Simulation summary

## double perovskite Ba2NaOsO6, neutral O vacancy (VO), 30-atom cell
DFT-PBE results
remark: doubtful
density of states within about 0.4 eV of the Fermi energy: 0.374 states/eV per atom
electron spin polarization in an energy window around EF: 63.51 %
net magnetic moment of the simulation cell (spin only): 4.972 μ_B